formula & symmetry & theory & result \\
\hline
Sc-Ni-Pd compound Sc₄NiPd₃ & P4/mmm & r²SCAN & volume-normalized absorption cross section of a small nanosphere in water (400–700 nm) 28 μm²/μm³; volume-normalized absorption cross section of a small nanosphere in water (700–1350 nm) 7.4 μm²/μm³ \\
Zr-Ti-Cu compound Zr₃TiCu₂ & P4/mmm & r²SCAN & formation energy -0.06 eV/atom \\
Ti-Mo-Ni compound Ti₆Mo₅Ni & Cmmm & r²SCAN & ρλ product along the least favorable axis 12.2 ×10⁻¹⁶ Ω m² \\
Sc-Mg compound ScMg₅ & C2/m & r²SCAN & optical reflectivity R at 450 nm 74 %; optical reflectivity R at 550 nm 75 %; optical reflectivity R at 633 nm 73 %; optical reflectivity R at 650 nm 73 % \\
Zr-Cu-Ga compound ZrCu₇Ga₅ & Imm2 & r²SCAN & DOS(EF) 0.27 per eV per atom \\
AgPF6 & R-3m & r²SCAN+rVV10 & distance between the nearest phosphorus and fluorine atoms 1.62 Å; distance between the nearest silver and fluorine atoms 2.68 Å \\
Cs2PdI2Cl4 & I4/mmm & r²SCAN+rVV10 & me* (∥ ab) 2.5 m_0; electron effective mass along [001] 0.074 m_0 \\
Au-Zn-Sn compound AuZnSn₂ & R3m & r²SCAN & main component Vzz of the EFG tensor at Zn 5.29 ×10²¹ V/m²; zinc electric field gradient (EFG) asymmetry parameter 0.01; unsigned quadrupole coupling constant (QCC) of Zn 15.6 MHz; maximum zinc nuclear quadrupole resonance (NQR) frequency 4.68 MHz \\
rubidium palladium oxide (RbPd₂O₃) & R-3m & r²SCAN & distance between the nearest palladium and oxygen atoms 2.03 Å; distance between the nearest rubidium and oxygen atoms 2.79 Å \\
rubidium cerium protactinium oxide (Rb₄CePa₃O₁₂) & Im-3m & r²SCAN & lightness (L*) 40; colour parameter a* 0.00; b* -12; chroma in the CIE L*a*b* colour space 12 \\
C₁₀H₁₁BrN₃O₃Re & P-1 & r²SCAN+rVV10 & 5d orbital population per Re atom (occupied states) 5.8; DOS-weighted average of E − E_VBM over occupied Re 5d states -2.28 eV; 2p orbital population per C atom (occupied states) 2.6; DOS-weighted average of E − E_VBM over occupied C 2p states -5.41 eV; 2p orbital population per O atom (occupied states) 4.5; DOS-weighted average of E − E_VBM over occupied O 2p states -5.73 eV \\
Nb-Mo-Mn compound Nb₃MoMn₈ & P1 & r²SCAN & logarithmic derivative of the magnetic moment with respect to volume 1.66; bulk modulus −V(∂P/∂V) 118 GPa \\
CoInGa2 & Cmcm & r²SCAN & distance between the nearest cobalt and gallium atoms 2.49 Å; distance between the nearest cobalt and indium atoms 2.58 Å \\
cesium indium pyrophosphate (CsInP₂O₇) & P2₁/c & HSE06 & calculated bandgap energy 5.99 eV \\
Ta-W compound Ta₃W₅ & P4/mmm & r²SCAN & average net Bader charge per Ta atom 0.73 e; average net Bader charge per W atom -0.44 e \\
C₂O₆Th & C2/c & r²SCAN & 6d orbital population per Th atom (occupied states) 1.4; DOS-weighted average of E − E_VBM over occupied Th 6d states -4.34 eV; 5f orbital population per Th atom (occupied states) 0.5; DOS-weighted average of E − E_VBM over occupied Th 5f states -2.60 eV; 2p orbital population per C atom (occupied states) 1.4; DOS-weighted average of E − E_VBM over occupied C 2p states -5.77 eV \\